DFT results

In the lab, Bi2Te3 (R-3m) shows a formation enthalpy of -17.9 kcal/mol (298 K, EMF). We ran DFT-LDA on rhombohedral dibismuth tritelluride [R-3m, rhombohedral] (remark: doubtful: it includes the strain energy of another functional's geometry) and found that its ΔEf is -0.20 eV atom⁻¹. We ran r²SCAN+rVV10 on hexagonal ZrHf [P-6m2, hexagonal] (remark: doubtful: it includes the strain energy of another functional's geometry) and found that its ΔEf is 0.00 eV atom⁻¹. We ran PET-OMat-S (machine-learned potential) on rhombohedral Al3In2As4Sb [R3m, rhombohedral] and found that its ΔEf is -0.30 eV atom⁻¹. We ran PET-OMat-S (machine-learned potential) on WCrN2 [P3m1] and found that its ΔEf is -0.43 eV atom⁻¹. We ran PET-OMAD-S (machine-learned potential) on Mg2AlIn3S8 [R-3m] and found that its ΔEf is -0.94 eV atom⁻¹. We ran r2SCAN meta-GGA on trigonal W3Hf3C5N [P31m, trigonal] and found that its ΔEf is -0.36 eV atom⁻¹. When a two-dimensional crystal of rhombohedral MoSTe [R3m, rhombohedral] (1 layer) is calculated with DFT-LDA, the ΔEf is -0.60 eV atom⁻¹. When Be2CdZnTeSe3 [Cm] is calculated with revPBE+D3, the ΔEf is -0.52 eV atom⁻¹.